Computed values

1. gas-phase reaction AsMe3 + H2O → AsMe2(OH) + CH4: ωB97M-V//PBE0-D3(BJ) (remark: not checked against measurements) enthalpy of reaction at 298 K -27.1 kJ mol⁻¹, Gibbs free energy of reaction at 298 K and 1 bar -28 kJ mol⁻¹, Gibbs free energy of reaction at 500 K and 1 bar -28 kJ mol⁻¹, Gibbs free energy of reaction at 700 K and 1 bar -29 kJ mol⁻¹
2. gas-phase reaction SeH(NHtBu) → Se + tBuNH2: PBE0-D3(BJ) (remark: not checked against measurements) enthalpy of reaction at 298 K 123.5 kJ mol⁻¹, reaction entropy ΔSr (298 K, 1 bar) 125 J/(mol K)